According to DFT-r2SCAN, NaTaOCl4 [C2] has an electronic permittivity of 3.57.

At the DFT-r2SCAN level, KNa(IO3)2 [R3] shows a static dielectric constant of 7.6.

According to DFT-r2SCAN, Pd4Cu3In [P4/nmm] has a density of 10.72 g/cm³, an energy above competing phases of 17 meV/atom, a cohesive energy of 4.10 eV/atom and a states at Fermi level of 0.21 per eV per atom.

According to r²SCAN+rVV10, La2In2Bi [P63/mmc] has a volume of 32.9 Å³ per atom.

According to r²SCAN+D4, molybdenum tetrafluoride oxide [P21] has a formation energy of -2.63 eV per atom. When MoOF4 (P21/c) is measured, the formation enthalpy is -1377 kJ/mol.

At the DFT-HSE06 level, Ag2CeBr6 [P-31m] shows a calculated least direct gap of 1.67 eV.

At the DFT-r2SCAN level, NaSb(CO3)2 [R-3] shows a net magnetic moment of 0.00 μB per atom.

At the derived from perturbation theory for the dielectric response (r²SCAN) level, Tl2HgGeSe4 [I-42m] shows a largest principal refractive index of 3.16 and a mean Born charge of Tl of 2.33 e.